With r²SCAN, we obtain for GaInN2 (P2/m) an average distance from the In site to its 6 nearest neighbors of 2.280 Å. With r²SCAN, we obtain for InBiS2 (P2/c) an average distance from the In site to its 6 nearest neighbors of 2.610 Å.